{"compound": "cubic GaSb", "space_group": "F-43m", "system": "struck Sb lattice atom, E_PKA = 13.1 eV, single run, coordination 4 Ga, 144-atom box, 0 K, recoil angle ≈3° to [100] and 52° to a PKA-to-neighbor bond vector, impact parameter b = 2.0 Å for Ga 4.7 Å ahead", "method": "RPBE on r2SCAN geometries", "remark": "not checked against measurements; the atoms were still rearranging at a trajectory's end", "stored defect energy after relaxation [eV]": 1.26}
{"compound": "α-AlF3(01-12) at the pentacoordinated surface site", "system": "reaction Al(SCH3)2* + F* + CH3SH(g) → Al(SCH3)3* + HF(g) at a top Al atom (originally bonded to 5 F), surface unit cell of 1.92 nm²", "method": "rev-vdW-DF2//r2SCAN+rVV10", "remark": "not checked against measurements; a state may be metastable", "reaction energy of the ligand uptake step [eV]": 1.87}
{"compound": "gaseous Hf(NHtBu)(OMe)2", "system": "name: (tert-butylamido)dimethoxohafnium", "method": "ωB97M-V//ωB97X-D3(BJ)", "remark": "not checked against measurements", "electron affinity (adiabatic) [eV]": 0.28}
{"compound": "monoclinic HfO2", "system": "Fe interstitial, ground-state configuration in each charge state", "method": "hybrid DFT (HSE06)", "remark": "the supercell may bias an open shell's anisotropy; not checked against measurements", "P_min (q = +3, EF at VBM), lowest principal value of the elastic dipole tensor Pij (P > 0 for expansion) [eV]": 3.1, "middle eigenvalue of the elastic dipole tensor, charge state +3, EF at the valence band maximum (positive for lattice expansion) [eV]": 11.6, "elastic dipole tensor, max. principal value (q = +3, EF at VBM, > 0 for expansion) [eV]": 18.4}
{"compound": "amorphous In-Ga-Zn oxide (In:Ga:Zn = 2:3:1)", "system": "O atom (bonded to 1 In and 2 Ga; 2.88 Å from the defect) at an O vacancy (charge 0; the missing O was bonded to 2 Ga and 1 Zn; nearest metals Ga at 1.6 Å, Ga at 1.7 Å, Zn at 2.7 Å, Ga at 3.4 Å and Zn at 3.5 Å)", "method": "DFT (r2SCAN)", "remark": "such values missed their lab check; a learned potential made the glass", "nuclear quadrupole coupling constant C_Q of ¹⁷O [MHz]": 3.60, "asymmetry ηQ of the quadrupole coupling tensor": 0.28}
{"compound": "Al(N(CH3)2)(C2H5)2* ⟶ Al(C2H5)2* + N(CH3)2* over the Al termination of D023-type ZrAl3(110)", "method": "rev-vdW-DF2", "remark": "a stray imaginary mode, so a lower structure may lie near; a reactant or product has no intact minimum; further bonds break past the saddle", "stretched Al-N bond length in the TS geometry (bond breaking) [Å]": 3.05, "TS imaginary mode frequency with a frozen slab (absolute value) [1/cm]": 133, "q_Bader(ads) at the TS [e]": -1.32, "zero-point energy contribution to the forward activation barrier [eV]": -0.05}
{"compound": "arsenic vacancy near the interface between HfO2 and In-terminated InAs(001)", "system": "IF 1, upper cation-terminated (001) InAs face against HfO2, depth 1.9 Å in InAs, NN: 4 In", "method": "hybrid DFT (HSE06)", "remark": "one site in one model; one charge is only metastable; includes a wider rearrangement of the stack; not converged with the cell's size; this method missed its lab check", "Et − Ev (0/-1), a-HfO2 [eV]": 3.02, "depth of the (0/-1) defect level below the conduction band edge of amorphous HfO2 [eV]": 2.54, "Et − Ev (-1/-2), InAs [eV]": 1.24, "E_CBM(InAs) − ε(-1/-2) [eV]": -1.00, "Et − Ev (-1/-2), a-HfO2 [eV]": 3.72, "depth of the (-1/-2) defect level below the conduction band edge of amorphous HfO2 [eV]": 1.83}
{"compound": "cubic AlOs", "space_group": "Pm-3m", "system": "Y diffusion by exchange with a vacancy, replacing osmium, with an osmium-site vacancy as its partner", "method": "PBEsol on r2SCAN geometries", "remark": "not checked against measurements; an upper bound; activation energies built on it missed their lab check", "migration barrier in all three dimensions [eV]": 2.86, "energy of the highest solute–vacancy exchange transition state above the lowest-energy solute–vacancy pair [eV]": 1.01}